First-principles data

Crystal; Space group; Functional; Average distance from Rh to its 10 nearest neighbors [Å]; Average distance from Ir to its 10 nearest neighbors [Å]
monoclinic Ca4Ir3RhAg2; #8; DFT-r2SCAN; 2.925; 2.920